Cl-covered Si0.5Ge0.5(100) surface (2×1, 1 Cl on each dimer atom), etch step (*Si)2(*SiCl)GeCl + H(g) → (*Si)(*SiCl)GeHCl + *Si• (H• breaking the Ge-Si back bond, from the Ge side), site Ge initially bonded to Cl (2.16 Å), Si (2.40 Å), Si (2.41 Å) and Si (2.46 Å), breaking the 2.41 Å bond, 1.22 nm² cell by r²SCAN+rVV10 (remark: one random arrangement of the alloy) -> new Ge-H bond length in the product 1.54 angstrom
Ge(111), with one H on each top Ge atom, etch step (*Ge)GeHF2 + HF(g) → *GeH + GeHF3(g) (HF breaking the last Ge-Ge back bond), 1.25 nm² cell by r²SCAN+rVV10 -> new Ge-H bond length in the product 1.54 angstrom